{"compound": "Ta-Pd-Cu compound TaPd6Cu5", "system": "(010)-cut slab, t_film ≈ 12 Å, surface ∥ parent {110}_tet, Ag replacing the outermost Cu", "method": "HSE06", "work function φ [eV]": 4.40}
{"compound": "Sc-Ru-Cu compound Sc3Ru2Cu", "space_group": "P4/mmm", "method": "HSE06", "remark": "doubtful: it includes the strain energy of another functional's geometry", "ΔEf [eV per atom]": -0.65}
{"compound": "Fe-Ni compound Fe3Ni", "space_group": "R-3m", "system": "(0001) face, d_slab = 6.5 Å", "method": "PET-OMat-S (machine-learned potential)", "E_surf [J/m²]": 2.56}
{"compound": "Mg2SeI2", "space_group": "R-3m", "system": "two-dimensional crystal, 2L", "method": "rMS-RPBEl", "ionization potential [eV]": 6.16}
{"compound": "GaAlNAs", "space_group": "P2221", "method": "PET-OMAD-S (machine-learned potential)", "remark": "without LO-TO splitting", "highest optical phonon frequency at Γ [cm-1]": 531}
{"compound": "W-Co-Ni compound WCoNi2", "space_group": "I4/mmm", "system": "substitutional Al impurity at the Ni site (AlNi), 1-in-18 replacement", "method": "MACE-MPA-0 (machine-learned potential)", "substitutional energy [eV]": -0.01}
{"compound": "Ti-Rh-Co-Sn compound TiRhCoSn", "space_group": "F-43m", "system": "substitutional In impurity at the Sn site (InSn), 1-in-8 replacement", "method": "r2SCAN", "remark": "not the ground state", "density of states N(E) averaged over approximately EF ± 0.4 eV [states/eV per atom]": 0.270, "spin polarisation in the vicinity of the Fermi level [%]": 81.43, "total spin magnetic moment of the cell [Bohr magnetons]": 15, "max. atomic spin moment ms [Bohr magnetons]": 1.623}
{"compound": "Ir-Rh-Pt compound Ir2Rh3Pt2", "space_group": "C2/m", "method": "r2SCAN", "density of states N(E) averaged over approximately EF ± 0.4 eV [states/eV per atom]": 1.293, "shear modulus (VRH average) [GPa]": 157.4, "E_Hill [GPa]": 403.1, "νH": 0.281, "longitudinal acoustic velocity (polycrystalline average) [km s⁻¹]": 5.355, "polycrystalline transverse sound velocity [km s⁻¹]": 2.958}
{"compound": "MgAu2O4", "space_group": "C2/c", "system": "neutral Au vacancy, 28-atom cell", "method": "r²SCAN+D4", "total spin magnetic moment of the cell [Bohr magnetons]": 3, "max. atomic spin moment ms [Bohr magnetons]": 0.713}
{"compound": "Ta-Rh-Ni compound TaRh2Ni", "space_group": "I4/mmm", "system": "(100) face, d_slab = 5.8 Å", "method": "AM05", "calculated band-gap energy [eV]": 0.00}
{"compound": "Si2GeO6", "space_group": "Cm", "method": "r2SCAN", "average distance d_avg from Ge to the 6 nearest atoms [Å]": 1.876, "average distance d_avg from Si to the 6 nearest atoms [Å]": 1.795}
{"compound": "zinc cadmium vanadium oxide ZnCdV2O7", "space_group": "C2", "method": "LDA", "electron band mass [m_e]": 1.80}
{"compound": "ordered Mg0.25Hg0.75Se", "space_group": "P-43m", "system": "substitutional I impurity at the Se site (ISe), 1-in-16 replacement", "method": "vdW-DF3-opt2", "remark": "doubtful: it includes the strain energy of another functional's geometry", "substitutional energy [eV]": -0.14}
{"compound": "V3Cr2Ru", "space_group": "P4/mmm", "method": "PBEsol", "density of states N(E) averaged over approximately EF ± 0.2 eV [states/eV per atom]": 0.701, "shear modulus (VRH average) [GPa]": 87.85, "E_Hill [GPa]": 236.5, "second-order elastic constant C11 [GPa]": 458.5, "second-order elastic constant C12 [GPa]": 154.4, "second-order elastic constant C13 [GPa]": 152.2}
{"compound": "nickel zinc carbide Ni6Zn2C", "space_group": "P4/mmm", "system": "substitutional P impurity at the C site (PC), 1-in-4 replacement", "method": "HSE06", "density of states N(E) averaged over approximately EF ± 0.4 eV [states/eV per atom]": 0.302}
{"compound": "WSSe", "system": "substitutional Sb impurity at the W site (SbW) (next to 4 S and 2 Se) in a sheet, dopant: Sb, 12.5%", "method": "vdW-DF-cx", "work function φ [eV]": 5.35}
{"compound": "Mg-Hf compound Mg5Hf3", "space_group": "P4/mmm", "system": "(110) face, d_slab = 4.4 Å", "method": "WC", "remark": "doubtful: it includes the strain energy of another functional's geometry", "E_surf [J/m²]": 1.27}
{"compound": "Ga3N2P", "space_group": "R3", "system": "substitutional Mn impurity at the Ga site (MnGa) (next to 3 N and 1 P), 1-in-24 replacement", "method": "MS-B86bl", "total spin magnetic moment of the cell [Bohr magnetons]": 4, "max. atomic spin moment ms [Bohr magnetons]": 3.830}
{"compound": "Ca3IrAl3Si2", "system": "(10-10) film, about 12 Å thick (on the ordered crystal's own axes), with Ba for the outermost Ca", "method": "r2SCAN", "density of states N(E) averaged over approximately EF ± 0.2 eV [states/eV per atom]": 0.569}
{"compound": "Hf3Ti3Ge2Si", "space_group": "P31m", "system": "neutral Hf-on-Ti antisite, 27-atom cell, from the pure elements", "method": "LDA", "remark": "doubtful: it includes the strain energy of another functional's geometry", "formation energy E_f [eV]": 0.19}
{"compound": "Ba3Al5", "space_group": "P63/mmc", "system": "neutral Al vacancy (10-fold site), 32-atom cell", "method": "r²SCAN+D3(BJ)", "density of states N(E) averaged over approximately EF ± 0.4 eV [states/eV per atom]": 0.452}
{"compound": "potassium fluorohafnate", "space_group": "P-62m", "method": "LDA", "ΔEf [eV per atom]": -3.78}
{"compound": "Co-Ni compound Co3Ni5", "space_group": "Pmm2", "system": "neutral Ni vacancy (VNi) (site 3 of 5), 32-atom supercell", "method": "r2SCAN", "density of states N(E) averaged over approximately EF ± 0.4 eV [states/eV per atom]": 1.018, "spin polarisation in the vicinity of the Fermi level [%]": -72.99, "total spin magnetic moment of the cell [Bohr magnetons]": 36.45, "max. atomic spin moment ms [Bohr magnetons]": 2.033}
{"compound": "Ga7As5Sb2", "space_group": "Cm", "system": "substitutional S impurity at the Sb site (SSb) (site 1 of 2), 1-in-6 replacement", "method": "SG4", "remark": "doubtful", "substitutional energy [eV]": -0.48}
{"compound": "Te4O4Se3S", "space_group": "Cm", "method": "rev-vdW-DF2", "remark": "doubtful: it relaxed to a cell whose proportions differ from the given one's by over 8%", "volume [Å^3/atom]": 19.6}
{"compound": "titanium indium nitride Ti2InN", "space_group": "R3m", "system": "(11-20) face, d_slab = 9.1 Å", "method": "HISS", "work function φ [eV]": 3.46}
{"compound": "Ag2SnSe2Te", "space_group": "Cmc21", "system": "(010) face, d_slab = 3.8 Å", "method": "LDA", "ionization potential [eV]": 5.37}
{"compound": "Ti-Mo compound TiMo4", "space_group": "R-3m", "system": "(0001) face, d_slab = 13.6 Å", "method": "MGGAC", "calculated band-gap energy [eV]": 0.00}
{"compound": "calcium gold germanide CaAu6Ge2", "space_group": "P4/mmm", "system": "neutral Ca self-interstitial (Ca_i), 36-atom supercell, referenced to the pure elements", "method": "PBEsol", "formation energy E_f [eV]": -0.11}
{"compound": "titanium telluride Ti3Te2", "space_group": "I4/mmm", "system": "neutral Te vacancy (VTe), 45-atom supercell, Ti-rich conditions", "method": "r²SCAN+rVV10", "formation energy E_f [eV]": 1.17}
{"compound": "Na2CdSTe", "space_group": "P3m1", "system": "substitutional Hg impurity at the Cd site (HgCd), 1-in-9 replacement", "method": "r2SCAN", "a [Å]": 4.592, "c [Å]": 7.222, "mean separation between the doped site and its nearest neighbour (NN) [Å]": 2.566, "atomic volume change ΔΩ/Ω0 [%]": 0.047}
{"compound": "Sc-Ti-Ir compound Sc3TiIr4", "space_group": "P4/mmm", "system": "(110) face, d_slab = 6.6 Å", "method": "r²SCAN+SOC", "work function φ [eV]": 4.28}